Calculated properties

Task: estimate the r²SCAN + SOC result for hole carriers in trigonal MgZnSeS in P3m1.
Answer: highest power factor over relaxation time (300 K) 5.4 ×10¹⁰ W/(m K² s), highest power factor over relaxation time (600 K) 19 ×10¹⁰ W/(m K² s) and highest power factor over relaxation time (900 K) 35 ×10¹⁰ W/(m K² s)

Task: estimate the HSE06 + SOC result for holes in In2TeS4 in I4/m.
Answer: highest power factor over relaxation time (300 K) 27 ×10¹⁰ W/(m K² s), highest power factor over relaxation time (600 K) 32 ×10¹⁰ W/(m K² s) and highest power factor over relaxation time (900 K) 30 ×10¹⁰ W/(m K² s)

Task: estimate the r²SCAN + SOC result for electron transport in orthorhombic Ba4InTaO8 in Cmmm.
Answer: highest power factor over relaxation time (with a coefficient of at least 100 microvolt per K, 300 K) 6.8 ×10¹⁰ W/(m K² s)

Q: What does HSE06 + SOC give for electron transport in monoclinic Ca2Zn2As3 in C2/m?
A: The highest power factor over relaxation time (300 K) is 8.0 ×10¹⁰ W/(m K² s), the highest power factor over relaxation time (600 K) is 16 ×10¹⁰ W/(m K² s) and the highest power factor over relaxation time (900 K) is 22 ×10¹⁰ W/(m K² s).

Task: estimate the r²SCAN + SOC result for hole carriers in monoclinic Ge5SeS4 in C2/m (remark: The undoped crystal's own electrons and holes change the coefficient by 10 μV/K or more up to 10¹⁸ per cm³ at 300 K, up to 10¹⁹ at 600 K and up to 10¹⁹ at 900 K, and the second set's often at heavier doping and lower temperature too. Those values hang on the gap, and on giving electrons and holes the same relaxation time. r2SCAN usually makes a gap too narrow. HSE06 gives these bands a gap of 0.14 eV).
Answer: highest power factor over relaxation time (with a coefficient of at least 100 microvolt per K, 300 K) 3.1 ×10¹⁰ W/(m K² s) and highest power factor over relaxation time (with a coefficient of at least 100 microvolt per K, 600 K) 11 ×10¹⁰ W/(m K² s)

Task: estimate the HSE06 + SOC result for electron transport in NaGaGe2O6 pyroxene.
Answer: highest power factor over relaxation time (300 K) 2.4 ×10¹⁰ W/(m K² s), highest power factor over relaxation time (600 K) 6.7 ×10¹⁰ W/(m K² s) and highest power factor over relaxation time (900 K) 12 ×10¹⁰ W/(m K² s)

Task: estimate the r²SCAN + SOC result for electron transport in monoclinic GaAl3N4 in Cm.
Answer: highest power factor over relaxation time (300 K) 2.2 ×10¹⁰ W/(m K² s), highest power factor over relaxation time (600 K) 6.0 ×10¹⁰ W/(m K² s) and highest power factor over relaxation time (900 K) 11 ×10¹⁰ W/(m K² s)

Q: What does HSE06 + SOC give for electron transport in monoclinic SrV2O6 in C2/c?
A: The highest power factor over relaxation time (300 K) is 14 ×10¹⁰ W/(m K² s), the highest power factor over relaxation time (600 K) is 26 ×10¹⁰ W/(m K² s) and the highest power factor over relaxation time (900 K) is 29 ×10¹⁰ W/(m K² s).

Task: estimate the r²SCAN + SOC result for electron transport in rhombohedral ZnSnAsP in R3m (remark: The undoped crystal's own electrons and holes change the coefficient by 10 μV/K or more up to 10¹⁸ per cm³ at 600 K and up to 10¹⁹ at 900 K, and the second set's often at heavier doping and lower temperature too. Those values hang on the gap, and on giving electrons and holes the same relaxation time. r2SCAN usually makes a gap too narrow. HSE06 gives these bands a gap of 0.57 eV).
Answer: highest power factor over relaxation time (300 K) 10 ×10¹⁰ W/(m K² s), highest power factor over relaxation time (600 K) 30 ×10¹⁰ W/(m K² s) and highest power factor over relaxation time (900 K) 54 ×10¹⁰ W/(m K² s)

Q: What does r²SCAN + SOC give for electron transport in trigonal MgTa2O6 in P321?
A: The highest power factor over relaxation time (300 K) is 9.1 ×10¹⁰ W/(m K² s), the highest power factor over relaxation time (600 K) is 16 ×10¹⁰ W/(m K² s) and the highest power factor over relaxation time (900 K) is 21 ×10¹⁰ W/(m K² s).

Task: estimate the HSE06 + SOC result for hole carriers in tetragonal CaMoO4 in I41/amd (remark: The holes are so heavy that they may hop rather than move in bands, which the calculation assumes).
Answer: highest power factor over relaxation time (300 K) 19 ×10¹⁰ W/(m K² s), highest power factor over relaxation time (600 K) 36 ×10¹⁰ W/(m K² s) and highest power factor over relaxation time (900 K) 41 ×10¹⁰ W/(m K² s)

Task: estimate the r²SCAN + SOC result for holes in Cu2Al2SeS3 in C2.
Answer: highest power factor over relaxation time (300 K) 10 ×10¹⁰ W/(m K² s), highest power factor over relaxation time (600 K) 31 ×10¹⁰ W/(m K² s) and highest power factor over relaxation time (900 K) 44 ×10¹⁰ W/(m K² s)

Q: What does r²SCAN + SOC give for electrons in BaPb in Cmcm (remark: The undoped crystal's own electrons and holes change the coefficient by 10 μV/K or more up to 10²¹ per cm³ at 300 K, up to 10²¹ at 600 K and up to 10²¹ at 900 K, and the second set's often at heavier doping and lower temperature too. Those values hang on the overlap, and on giving electrons and holes the same relaxation time. r2SCAN can close a real gap. HSE06 gives these bands no gap)?
A: The highest power factor over relaxation time (300 K) is 0.97 ×10¹⁰ W/(m K² s), the highest power factor over relaxation time (600 K) is 5.7 ×10¹⁰ W/(m K² s) and the highest power factor over relaxation time (900 K) is 11 ×10¹⁰ W/(m K² s).

Q: What does HSE06 + SOC give for electron transport in monoclinic PbTi2O6 in C2/m?
A: The highest power factor over relaxation time (with a coefficient of at least 100 microvolt per K, 300 K) is 4.1 ×10¹⁰ W/(m K² s).

Q: What does HSE06 + SOC give for electrons in CdTe in P6422?
A: The highest power factor over relaxation time (300 K) is 1.1 ×10¹⁰ W/(m K² s), the highest power factor over relaxation time (600 K) is 2.9 ×10¹⁰ W/(m K² s) and the highest power factor over relaxation time (900 K) is 5.3 ×10¹⁰ W/(m K² s).

Q: What does r²SCAN + SOC give for hole carriers in orthorhombic ZnTe in Cmcm (remark: The undoped crystal's own electrons and holes change the coefficient by 10 μV/K or more up to 10²¹ per cm³ at 300 K, up to 10²¹ at 600 K and up to 10²¹ at 900 K, and the second set's often at heavier doping and lower temperature too. Those values hang on the overlap, and on giving electrons and holes the same relaxation time. r2SCAN can close a real gap)?
A: The highest power factor over relaxation time (300 K) is 2.0 ×10¹⁰ W/(m K² s), the highest power factor over relaxation time (600 K) is 7.0 ×10¹⁰ W/(m K² s) and the highest power factor over relaxation time (900 K) is 12 ×10¹⁰ W/(m K² s).